Computed values

Ag3In [I4/mmm, No. 139]
functional: revPBE
remark: doubtful: it includes the strain energy of another functional's geometry
energy of mixing from In and Ag in the I4/mmm structure: -35.23 meV/atom